Simulation summary

At the DFT-LDA level, Ni2AlSb (Pmn21, No. 31) shows an electronic DOS in a window of about ±0.2 eV centered on the Fermi energy of 0.370 states/eV per atom.
According to DFT (PBE), Mn2PdCo (Pmmm, No. 47) (remark: not the ground state) has an electronic DOS in a window of about ±0.2 eV centered on the Fermi energy of 1.467 states/eV per atom, an average vF of 2.547 10⁵ m/s, a DOS spin polarization near EF of -4.27 % and a maximum local spin moment of 2.471 μ_B.
At the optB88-vdW level, HfW2CN2 (P3m1, No. 156) shows an electronic DOS in a window of about ±0.2 eV centered on the Fermi energy of 0.439 states/eV per atom.
According to r2SCAN meta-GGA, ScCuSi (P-62m) has an electronic DOS in a window of about ±0.2 eV centered on the Fermi energy of 0.169 states/eV per atom.